| Formula | Symmetry | Case | Method | out-of-plane strain normal to (001) [%] |
|---|---|---|---|---|
| silver zinc phosphate | #82 | (001) biaxial strain, ε = +0.8% | DFT (r2SCAN) | -1.341 |
| Mo2IrRh | #123 | (001) biaxial strain, ε = +2.4% | DFT (r2SCAN) | -1.756 |
| Ba3PtO4 | #139 | (001) biaxial strain, ε = -1% | DFT (r2SCAN) | 0.566 |
| Si4C3Ge | Pmm2 | -1% biaxial strain in the (001) plane | DFT (r2SCAN) | 0.731 |
| ZrNbGe2Sb2 | #99 | (001) biaxial strain, ε = -3% | DFT (r2SCAN) | 1.837 |
| Rb4SSe | #123 | (001) biaxial strain, ε = +1% | DFT (r2SCAN) | -0.749 |
| HgZn4S5 | #82 | (001) biaxial strain, ε = -0.8% | DFT (r2SCAN) | 0.990 |
| Hf3TiPd2 | #99 | (001) biaxial strain, ε = -1.6% | DFT (r2SCAN) | 2.724 |
| Nb2VRh | #123 | (001) biaxial strain, ε = +3% | DFT (r2SCAN) | -2.705 |
| SnCd4Se5 | #82 | (001) biaxial strain, ε = +1% | DFT (r2SCAN) | -1.558 |
| BeHg4Se5 | #82 | (001) biaxial strain, ε = +2% | DFT (r2SCAN) | -2.714 |
| α-selenium dioxide | - | (001) biaxial strain, ε = -1% | r2SCAN+D3(BJ) | 0.089 |
| Rb2VF4 | #139 | (001) biaxial strain, ε = +0.5% | hybrid DFT (HSE06) | -0.285 |
| Zn2SnSiN4 | #82 | (001) biaxial strain, ε = -2% | DFT (r2SCAN) | 2.230 |
| Tl2ICl | Amm2 | -0.5% biaxial strain in the (001) plane | rVV10 | 0.251 |
| Mg4ZnO5 | #139 | (001) biaxial strain, ε = +1.2% | DFT (r2SCAN) | -0.823 |
| MgAuZn2Se4 | #121 | (001) biaxial strain, ε = +1.2% | DFT (r2SCAN) | -1.545 |
| BaNiPF | P4/nmm | +1.6% biaxial strain in the (001) plane | DFT (r2SCAN) | -1.630 |
| BaRuAs | #129 | (001) biaxial strain, ε = +2% | DFT (r2SCAN) | -1.430 |
| ZrNi2Si2 | I4/mmm | -1.2% biaxial strain in the (001) plane | DFT (r2SCAN) | 1.161 |
| HfPd6Zn | P4/mmm | +1.5% biaxial strain in the (001) plane | DFT (r2SCAN) | -2.264 |
| LaCuAl2Ga | #107 | (001) biaxial strain, ε = -1.5% | DFT (r2SCAN) | 1.524 |
| D022 TaPd3 | - | (001) biaxial strain, ε = -1.5% | DFT (r2SCAN) | 1.555 |
| YScIn2N4 | P4/mmm | +2.4% biaxial strain in the (001) plane | DFT (r2SCAN) | -1.720 |